Computed values

We ran DFT-r2SCAN on NbRhZn [Imm2] and found that its reflectance (450 nm) is 48 %, its reflectance (550 nm) is 50 %, its reflectance (633 nm) is 53 % and its reflectance (650 nm) is 53 %.